Simulation summary

compound & symmetry & system & method & remark & result & experimental value \\
\hline
HfZrTiTe6 & P3m1 & - & rVV10 & - & C33 44.57 GPa; C44 15.08 GPa; VRH Poisson's ratio 0.241 & - \\
Hg3SbS4 & P-43m & - & r2SCAN meta-GGA & - & D$_{calc}$ 6.248 g/cm³; average distance from each atom to its closest neighbor 2.633 Å; a-axis length 6.095 Å; avg. NN distance at the Hg site (4 neighbors) 2.628 Å & - \\
Rb2Sc2F4Br3Cl & I4mm & -4.5% biaxial strain in the (001) plane & r2SCAN meta-GGA & - & calculated bandgap energy 3.9 eV & - \\
Ge$_{2}$Si & P3m1 & -1.5% biaxial strain in the (0001) plane & GFN1-xTB (tight binding) & - & elastic strain energy 5.225 meV atom⁻¹; average in-plane stress (σ$_{xx}$ + σ$_{yy}$)/2 (tensile > 0) -2.414 GPa & - \\
Rb$_{2}$Ag$_{2}$TiSe$_{4}$ & C222 & - & r2SCAN meta-GGA & - & D$_{calc}$ 4.730 g/cm³; average distance from each atom to its closest neighbor 2.723 Å; a-axis length 6.200 Å; lattice parameter b 13.80 Å; unit cell dimension c 6.159 Å; avg. NN distance at the Rb site (18 neighbors) 3.970 Å & - \\
Ni$_{2}$Sn & Fd$\bar{3}$m & - & r2SCAN meta-GGA & - & average volume per atom 14 A^3/atom & - \\
Sn2Pb3Si3 & Cmm2 & -1% biaxial strain in the (001) plane & r2SCAN meta-GGA & - & maximum distance from Si to its first-shell neighbors 2.705 Å; perpendicular strain ε$_{⊥}$ along the (001) normal 0.963 % & - \\
Ca$_{3}$AlO & Pm$\bar{3}$m & +1% uniaxial strain along [110] & HSE03 & - & density of states within about 0.2 eV of the Fermi energy 0.540 states/eV per atom & - \\
chalcopyrite CuGaSe2 & I-42d & +1.6% uniaxial strain along [100], other dimensions held & DFT (PBEsol) & without LO-TO splitting & highest-frequency Γ mode without LO–TO splitting 237 1/cm & unstrained CuGaSe2 (chalcopyrite, I-42d): highest zone-centre phonon = 273 cm⁻¹ (single crystal, E mode, Raman) \\
epsilon-W$_{2}$C & - & - & r2SCAN meta-GGA & - & density of states within about 0.2 eV of the Fermi energy 0.551 states/eV per atom & - \\
HfTi3CN3 & Pm-3m & - & HSE06 hybrid DFT & doubtful: it includes the strain energy of another functional's geometry & formation energy -1.7 eV/atom & - \\
IrPtSn4 & P4/mmm & -0.8% biaxial strain in the (001) plane & SG4 & - & average volume per atom 22 A^3/atom & - \\